| Formula | Space group | Method | Volume [Å³/atom] |
|---|---|---|---|
| La3NiCu3 | C2/m | r²SCAN | 22.7 |
| Cs2CrP3O10 | P21/c | r2SCAN+U | 16.8 |